intermetallic Ta$_{3}$NbW$_{4}$ (Pmmm), substitutional Sc impurity at the Ta site (site 1 of 2), 16.7% Sc doping by WC -> electronic density of states near the Fermi level (within about 0.4 eV) 0.890 states/eV per atom
intermetallic AgIn$_{2}$Ga$_{9}$ (P4/mmm) by HISS -> electronic density of states near the Fermi level (within about 0.4 eV) 0.320 states/eV per atom
intermetallic Mo$_{2}$CuAl$_{9}$ (P312), neutral Al monovacancy (site 3 of 4), simulation box of 36 atoms by r2SCAN+SOC -> electronic density of states near the Fermi level (within about 0.4 eV) 0.492 states/eV per atom
intermetallic TiCu$_{3}$Al$_{2}$ (P6$_{3}$/mmc), substitutional Si impurity at the Al site, 1/12 substitution by HSE06 -> electronic density of states near the Fermi level (within about 0.4 eV) 0.356 states/eV per atom